[r2SCAN] La6SnPbO4 (No. 65) (remark: doubtful: the cell and its end members may not have kept one structure): energy of mixing from La3SnO2 and La3PbO2 in the I4/mmm structure = -0.003 meV/atom